{"formula": "reaction Al(CH2CHCH2)(N(CH3)2)* → Al(N(CH3)2)* + CH2CHCH2* on Al/Ni-terminated NiAl(110)", "xc": "RPBE//rev-vdW-DF2", "activation barrier from the adsorbed reactant [eV]": 0.87}